- Ni3N in P6322, +1% uniaxial strain along [1-100]: DFT (LDA) average DOS within approximately ±0.2 eV of the Fermi level 0.606 states/eV per atom
- Au₃BiIn in No. 156: HSEsol average DOS within approximately ±0.2 eV of the Fermi level 0.294 states/eV per atom
- CoRuV₆ in No. 200, +1% uniaxial strain along [001]: DFT-r2SCAN average DOS within approximately ±0.2 eV of the Fermi level 0.777 states/eV per atom, strain energy 1.281 meV/atom, stress along the uniaxial loading direction (positive for tension) 3.533 GPa
- AlCHfN in No. 156: DFT-PBEsol average DOS within approximately ±0.2 eV of the Fermi level 0.380 states/eV per atom